Computed values

Task: estimate the r2SCAN+rVV10//rev-vdW-DF2 result for SiH3OCH(CH3)2* dissociating to CH3CH(CH3)O* + SiH3* on Si/Ti-terminated C54 TiSi2(131) in the a < b < c axis convention (remark: not checked against measurements).
Answer: reaction energy for separately adsorbed reactants and products -0.84 eV

Q: What does HSE give for Ca_Ga–V_Ga in monoclinic Ga2O3 (Ga sites with 4 O ligands, mean bond length 1.84 Å, and 4 O ligands, mean bond length 1.84 Å, net spin moment 4 μB when the charge is +2 and 3 μB when it is +1, metastable geometry at charge +1) (remark: it has rearranged away from the named sites; one charge is never the lowest (negative U); the same atoms are lower as another defect; the spin is unsure)?
A: The charge-state transition level (2+/+) referenced to the VBM is 0.75 eV and the charge-state transition level (2+/+) under the CBM is 3.46 eV.

Task: estimate the HSE result for a Si vacancy near the interface of Al2O3 on 4H-SiC(0001) (1.4 Å into the 4H-SiC from interface 2, the C face, (000-1), of 4H-SiC against Al2O3, at a site bonded to 4 C) (remark: one site in one model; shallow levels aren't counted; the defect moves or rebonds away from this site; includes a wider rearrangement of the stack).
Answer: stable charge state at the VBM of 4H-SiC 2 e and thermodynamically stable charge state with the Fermi level at the 4H-SiC CBM 0.00 e

Task: estimate the PBE0-D3(BJ)/SMD//B3LYP-D4 result for the wet-etch step in which HF in water breaks the Si-N bond of the SiBN cluster model SiF3-NHBH2 (1 M etchant, 3 more waters treated explicitly, associative channel) (remark: this method missed its lab check).
Answer: Gibbs energy change ΔG for forming the prereaction complex from the separated reactants at 25 °C 25.9 kJ mol⁻¹, G(TS1) − ΣG(isolated reactants) at 25 °C (Si–F bond formation and 2 H transfers) 33.4 kJ mol⁻¹, free-energy difference at 25 °C (first intermediate, an adduct, minus separated reactants) 5.6 kJ mol⁻¹, Gibbs free energy of TS2 (2 H transfers) relative to the separated reactants at 25 °C 42.7 kJ mol⁻¹, Gibbs free energy of the second intermediate (adduct) relative to the separated reactants at 25 °C 24.1 kJ mol⁻¹ and G_rel of the product complex (25 °C, reference: infinitely separated reactants) -33.8 kJ mol⁻¹

Task: estimate the HSE result for P_Ge–Sb_Ge in diamond-cubic Ge (at the measured lattice, charge 0, C3v symmetry, local vibrational mode: the only one, 2-fold degenerate).
Answer: vibrational wavenumber in the harmonic approximation using a cell with 64 sites and a single k point 394 1/cm

Q: What does r²SCAN give for a Zn atom (bonded to 4 O at 1.90 to 2.06 Å) in amorphous mixed oxide of indium, gallium and zinc in the atomic proportions 1:3:6 (non-defective cell, melt-quench realization 7) (remark: such values missed their lab check; a learned potential made the glass)?
A: The ⁶⁷Zn quadrupolar coupling constant C_Q is 25.0 MHz and the quadrupole asymmetry parameter η is 0.70.

Task: estimate the harmonic transition-state theory on r2SCAN+rVV10//rev-vdW-DF2 result for the reaction Ni(tmeda)(CH3)Cl* → Ni(tmeda)Cl* + CH3* on Ni(111) (tmeda: tetramethylethylenediamine) (remark: the same calculation in rev-vdW-DF2 missed its lab check on barriers; the barrier may be far too high, as the path may not begin at the reactant's lowest pose; the saddle is mainly another motion than the bond's breaking; further bonds break past the saddle).
Answer: log10 of the forward rate constant in s⁻¹ at 200 °C 3.6, log10 of the forward rate constant in s⁻¹ at 300 °C 5.1, log10 of the forward rate constant in s⁻¹ at 400 °C 6.2 and log10(k_rev/s⁻¹) at 300 °C, per site at unit coverages -3.9

Task: estimate the r²SCAN result for an O atom (bonded to 3 In; 3.06 Å from the defect) at an O vacancy (charge 0; the missing O was bonded to 2 In and 2 Ga; nearest metals Ga at 1.5 Å, Ga at 1.7 Å, In at 2.5 Å, In at 2.7 Å and In at 3.6 Å) in amorphous In-Ga-O with In:Ga = 3:1 (remark: not checked against measurements; a learned potential made the glass; with the core hole its sign may differ).
Answer: initial-state O 1s binding energy relative to the average for oxygen in the defect-free film -0.86 eV and initial-state chemical shift of the O 1s XPS binding energy from the same atom's defect-free value 0.10 eV

Task: estimate the LAK on r2SCAN geometries result for a Ga atom (neighbours O at 1.85, 1.86, 1.89 and 1.91 Å; nearest metal Ga at 3.07 Å; 6.69 Å from the defect) at an O vacancy holding one H (charge 0; as H on metal; the missing O was bonded to 1 In and 2 Ga; nearest metals Ga at 1.7 Å, Ga at 1.9 Å, Ga at 3.0 Å, Ga at 3.2 Å and In at 3.3 Å) in amorphous In-Ga oxide (In:Ga = 1:2) (remark: not checked against measurements; a learned potential made the glass; it may ionize in a larger cell; the isotropic part lacks core polarization; this form is never the stable one in HSE06).
Answer: isotropic ⁶⁹Ga hyperfine interaction A_iso 154 MHz, ⁶⁹Ga hyperfine tensor eigenvalue closest to zero 150 MHz, ⁶⁹Ga hyperfine tensor eigenvalue of second-largest magnitude 151 MHz and ⁶⁹Ga hyperfine coupling Azz (largest-magnitude principal value) 162 MHz

Q: What does r2SCAN+rVV10 give for the etch step (*N)2(*NH)SiF + HF(g) + H2O(g) → (*N)(*NH)SiF2 + *NH + H2O(g) (HF breaking the Si-N back bond (to *N), with H2O as the proton's relay) on β-Si3N4(0001) surface with 6.0 NH2 and 6.0 NH groups per nm² (1.50 nm² surface cell) (remark: this method missed its lab check on barriers; a barrierless path may exist; a better way to the gas may need less; a higher saddle may lie on the way; the saddle covers only a later part of the step)?
A: The max_(i<j) (Ej − Ei) along the reaction path, including desorption is 1.45 eV.

Q: What does r²SCAN give for interstitial H in amorphous SnO2 (mean over sites, Fermi level at the conduction band minimum, against ½H2) (remark: a learned potential made the glass; not checked against measurements)?
A: The formation energy in charge state +1 is -1.59 eV and the defect formation energy for q = -1, with only the hydride counted at q = -1 is 1.69 eV.

Q: What does r2SCAN+rVV10//rev-vdW-DF2 give for Al(CH3)2Cl* → Al(CH3)Cl* + CH3* on the (110) face of CoAl, Al/Co-terminated, with 6.6 CO nm⁻² preadsorbed (surface cell area 0.91 nm²) (remark: the same calculation in rev-vdW-DF2 missed its lab check on clean surfaces' barriers; the saddle has no imaginary mode on a rigid slab; the layer rearranges into a higher form than its reference, and a lower one may exist; the slab's lower magnetic state isn't used; it binds differently on the clean surface)?
A: The ΔΔE_TS (covered − clean, each vs. gas phase) is 0.52 eV.

Task: estimate the HSE06 ΔSCF on r2SCAN+rVV10 geometries result for a surface O atom (bonded to 2 La, and to Al of the adsorbate; 0.1 Å below the adsorbate-free surface's top heavy atom; one of 2 alike) beside the adsorbed product of the step O-H* + O-AlMeCl* → (O)2AlCl* + CH4 (earlier: AlMe2Cl monomer binds at O-H and loses Me as CH4) on hydroxylated (0001) surface of hexagonal La2O3 with 10.0 OH groups per nm² (0.83 nm⁻² coverage) (remark: its lab check passed, but had no case like this; one of several forms of this termination; the surface is metastable, as it has a lower form; the product may have lower forms; a little less sure, as it converged slowly).
Answer: BE(O 1s) relative to E_vac of the surface prior to adsorption (single-line experimental calibration) 532.43 eV

Q: What does ωB97X-D3(BJ) give for the transition state of the gas-phase protolysis NiCl2 + HI → NiClI + HCl (triplet path)?
A: The absolute value of the imaginary frequency is 663 1/cm, the overall charge on the first reactant's atoms by Hirshfeld (stockholder) partitioning is -0.07 e and the net spin population on the first reactant fragment is 1.88.

Q: What does r²SCAN give for anatase TiO2:Sb (I41/amd) with Sb_Ti on 1.56% of Ti sites, 4.6×10²⁰ cm⁻³ (neutral dopants arranged periodically, fixed undoped r2SCAN cell, without spin-orbit interaction) (remark: not checked against measurements)?
A: The EF − EC is 0.207 eV.

Task: estimate the ωB97X-D3(BJ) result for the gas-phase ligand exchange Co(acac)2 + AlH(CH3)2 → CoH(acac) + Al(acac)(CH3)2 (acac: acetylacetonate).
Answer: ΔS_rxn at 298 K and 1 bar 8.3 J/(mol K) and ΔZPE of reaction 1.7 kJ mol⁻¹

Task: estimate the r²SCAN result for F on O's site next to a vacancy of O in ZrSiO4 in I41/amd (charge -1, atom: O with 1 Si at 1.60 Å and 2 Zr at 2.04 to 2.70 Å, 4.2 Å from the defect).
Answer: net Bader charge on O in the ground state -1.49 e and change in O Bader charge relative to the perfect crystal -0.01 e

Task: estimate the HSE06 on r2SCAN geometries result for rutile GeO2 (P42/mnm) doped with Cl on 2.08% of the O sites (1.5×10²¹ cm⁻³) (neutral dopants arranged periodically, fixed undoped r2SCAN cell, without spin-orbit interaction) (remark: not checked against measurements).
Answer: number of conduction electrons per impurity atom 1 and calculated bandgap of the undoped material 3.720 eV

Task: estimate the r2SCAN+rVV10 result for a short-circuited Ru(0001)/wurtzite AlN(0001)/Ru(0001) capacitor (8 cation planes thick, hcp Ru strained to fit the film, abrupt single-domain model, with 1/3 H added for each outermost cation at its top interface, polarized toward the top interface) (remark: not checked against measurements).
Answer: fraction of the bulk out-of-plane polarization retained at the center of the film 100 %

Task: estimate the transition-state theory on r2SCAN+rVV10 result for an Al monomer at a close-packed step on W(110) (remark: this method missed its lab check on barriers; the slab's magnetism may be an artefact).
Answer: per-path rate constant for interlayer hopping down the step at 25 °C 0.00021 s⁻¹, per-path rate constant for interlayer hopping down the step at 100 °C 0.43 s⁻¹, per-path rate constant for interlayer hopping down the step at 250 °C 2600 s⁻¹ and per-path rate constant for interlayer hopping down the step at 400 °C 320000 s⁻¹

Q: What does HSE give for Al_Hf–N_O in HfZrO4 in Pc (polar orthorhombic phase, Hf and Zr in alternate (001) planes, charge -1, spin 1/2, on the O site with 2 Hf and 1 Zr at a mean 2.11 Å, about C1 symmetry, nucleus: O with 1 Hf at 2.02 Å and 2 Zr at 2.02 to 2.12 Å, 2.9 Å from the atom with the most spin) (remark: this charge is never the stable one)?
A: The a_iso(¹⁷O) is -7.16 MHz, the anisotropic ¹⁷O hyperfine coupling constant b (A∥ = a + 2b) is -2.73 MHz, the oxygen-17 quadrupole coupling constant (QCC) is -0.95 MHz, the η is 0.83, the spin-up minus spin-down electron count in the atom's Voronoi cell is 0.016 electrons and the site-projected net spin of s character (PAW sphere) is 0.001 electrons.

Q: What does r2SCAN with half a core hole give for an O atom (neighbours In at 2.09 Å (which has 5 O), In at 2.13 Å (5 O), In at 2.20 Å (6 O), In at 2.28 Å (5 O)) in amorphous In-Zn-O with In:Zn = 5:1 (melt-quench model no. 2, without defects, 1 eV smearing, energy calibration from the experimental ZnO peak position) (remark: not checked against measurements; a learned potential made the glass)?
A: The O K-edge XANES peak height (absolute cross section, peak 1 of 2) is 1.18 Mb and the O K-edge XAS peak cross-section (peak 2 of 2) is 1.03 Mb.

Task: estimate the harmonic transition-state theory on rev-vdW-DF2 result for the reaction N2H4* → 2 NH2* on Ir(111) precovered with 1.9 hfac per nm² (1.61 nm² cell, hfac: hexafluoroacetylacetonate) (remark: this method missed its lab check on clean surfaces' barriers; the barrier may be too low, as DFT didn't follow the whole path).
Answer: log10 of the forward rate constant in s⁻¹ at 200 °C 8.9, log10 of the forward rate constant in s⁻¹ at 300 °C 9.8 and log10 of the forward rate constant in s⁻¹ at 400 °C 10.3

Task: estimate the r2SCAN+rVV10 result for the band of the scissor of CH2 bonded to two C (mixed with the bend of CH bonded to two C and Ir; C-C stretch of CH bonded to two C and Ir; 3 modes per cell) at the reacting site after the step O-H* + Ir(MeCp)(chd) → O-Ir(chd)* + MeCpH (chd = 1,3-cyclohexadiene) on alpha-cristobalite SiO2 (101) surface carrying 4.9 × 10¹⁴ single silanols/cm² (cell area 1.6 nm²) (remark: such values missed their lab check in r2SCAN+rVV10; the product may have lower forms).
Answer: minimum harmonic wavenumber among the band's modes 1440 1/cm and upper end of the band's harmonic frequency range 1479 1/cm

Task: estimate the B3LYP-D4/C-PCM with no outer waters result for [Te(C6H4O2)(OH)2] in aqueous solution (seesaw, singlet, ligand bound by 2 phenolic O; ligand, in any protonation state: catecholate).
Answer: shortest bond length from Te to the ligand's phenolic O 2.011 Å, longest bond length from Te to the ligand's phenolic O 2.120 Å, minimum tellurium–oxygen bond length to an OH ligand 1.975 Å and maximum Te–O bond length to a hydroxide ligand 2.018 Å

Q: What does HSE06 on r2SCAN geometries give for a Zn atom (bonded to 2 O and 1 H; to 4 O without the defect; 1.73 Å from the defect) at interstitial H (charge -1; as H on metal; nearest metals Zn at 1.7 Å, Zn at 1.7 Å, Zn at 1.9 Å, Zn at 3.1 Å and Zn at 3.2 Å) in amorphous In-Zn-O with In:Zn = 1:5 (remark: such values missed their lab check; a learned potential made the glass; usually not the lowest form at this charge)?
A: The ⁶⁷Zn quadrupolar coupling constant C_Q is 48.3 MHz.

Task: estimate the r2SCAN+rVV10 result for the band of the symmetric Si-C stretch of CH3 bonded to Si (the higher in wavenumber of 2 such; one mode per cell) at the reacting site after the step N-H* + SiMe3(NMe2) → N-SiMe3* + HNMe2 on (10-10) face of AlN whose topmost Al atoms each carry one NH2 and whose topmost N atoms each carry one H (cell area 0.9 nm²) (remark: the product may have lower forms).
Answer: average length of the bonds undergoing the stretching vibration 1.879 Å and Cartesian IFC between the bonded atoms in the bond direction 14.0 eV/Å²

Q: What does r2SCAN+rVV10 give for Zn6 cluster adsorbed on clean MgO(100) (lowest total energy among the structures sampled, no cluster-surface reaction) (remark: this method missed its lab check; a larger cell may hold a lower, longer shape; the flat form isn't level)?
A: The per-atom dissociation energy of the supported cluster into isolated adatoms is 0.35 eV, the E_(N−1) + E1 − EN (adsorbed clusters and isolated adatom) is 0.50 eV, the per-atom energy with the bulk metal as zero is 1.04 eV, the average binding energy per atom of the supported cluster, free-atom reference (positive = bound) is 0.65 eV, the energy to split into supported clusters of 4 and 2 atoms is 0.74 eV and the energy to split into supported clusters of 3 and 3 atoms is 0.97 eV.

Task: estimate the r²SCAN result for V_Te in cubic CdTe (charge state +2) (remark: such values missed their lab check, which had only other elements).
Answer: initial-state Cd 3d core-level shift (CLS) in binding energy vs. pristine bulk, mean over 4 atoms 3.6 Å from the defect centre 0.87 eV and initial-state Te 3d core-level shift (CLS) in binding energy vs. pristine bulk, mean over 12 atoms 4.7 Å from the defect centre 0.58 eV

Task: estimate the r2SCAN+rVV10 result for one Al atom on free-standing monolayer 1T-SnS2 with two S vacancies, one in each face and as close as they can be (at its deepest site) (remark: a lower state that displaces an atom of the sheet isn't counted).
Answer: d⊥ from the sheet mid-plane 1.15 Å

Q: What does GGA-PBEsol give for the B adatom on the (0001) surface of hexagonal Ru in P63/mmc (unreconstructed, with the B step (close-packed, with a triangular microfacet), on the vicinal (01-19) surface with terraces 10.5 Å wide on average, between A and B steps in turn, one B per 8.1 Å of step, with B at the step, in an fcc hollow, bonded to 2 Ru of the step's edge and 1 Ru of the terrace) (remark: not checked against measurements; on a coarse k-mesh; may be a saddle)?
A: The site energy referenced to the most favourable position at the step is 0.77 eV.

Q: What does DD-PBE0 on HSE06 geometries give for B_Si–V_O in tetragonal HfSiO4 in I41/amd (charge +2, spin 1/2, about Cs symmetry, nucleus: Hf with 7 O at 2.08 to 2.25 Å, 2.25 Å from the atom with the most spin)?
A: The spin-up minus spin-down electron count in the atom's Voronoi cell is -0.011 electrons.